B1 Be2 N4 P1 (I-42m, #121) by r²SCAN -> ρ 3.35 g cm⁻³, decomposition energy ΔE_d (compound minus competing phases) 76 meV/atom, cohesive energy (E_coh) 5.69 eV per atom